B2 AlPt was studied in PBE, where its density of states within about 0.2 eV of the Fermi energy equals 0.331 states/eV per atom and its average band velocity magnitude at EF equals 10.09 10⁵ m/s.
A 2D form of ordered Hf0.5Zr0.5SnTe4 (+0.75% biaxial strain in its plane) was studied in LDA, where its density of states within about 0.2 eV of the Fermi energy equals 0.361 states/eV per atom.